When CsSnClIBr (P4/mmm) (2 + 2 superlattice) is calculated with PBE, the me* is 0.12 m0.